Computed values

GaSb:S (F-43m, N_S = 2.7×10²⁰ cm⁻³, 1.56% of Sb sites), neutral dopants in a periodic supercell, undoped r2SCAN+rVV10 lattice parameters | r2SCAN (remark: the same calculation in HSE06 missed its lab check) | change from spin-orbit coupling in the optical effective mass (undoped host with as many electrons in rigid bands): 1 %
ZnTe (F-43m) at 6.25% N occupancy of the Te site (1.1×10²¹ N atoms per cm³), neutral dopants in a periodic supercell, undoped r2SCAN+rVV10 lattice parameters | r2SCAN (remark: the same calculation in HSE06 missed its lab check) | change from spin-orbit coupling in the optical effective mass (undoped host with as many holes in rigid bands): 21 %